DFT (r2SCAN) predicts that Zn11PtSc (space group C2/m, no. 12) has a compression modulus of 107 GPa.

DFT (r2SCAN) gives LiBeSb (space group P63mc) an effective mass of holes in the a–b plane of 0.58 m0 and a m_h* along c of 0.11 m0.

hybrid DFT (HSE06) predicts that ReCs3H8 (space group I-42m, no. 121) has a calculated energy gap of 2.93 eV.

DFT (r2SCAN) predicts that Mg14NbSb (space group P-6m2) has a net magnetic moment μ of 0.00 μ_B/atom.